Simulation summary

Ag2MgTiS4 in I-4 by r2SCAN => maximum squared thickness-shear coupling factor 5.7 %, maximum effective transverse piezoelectric coefficient e_31,f 0.36 C m⁻², largest energy harvesting figure of merit e_31,f²/ε 1.5 GPa
Na2BaSi2O6 in P21 by r2SCAN => maximum squared thickness-shear coupling factor 1.7 %, maximum effective transverse piezoelectric coefficient e_31,f 0.23 C m⁻², largest energy harvesting figure of merit e_31,f²/ε 0.7 GPa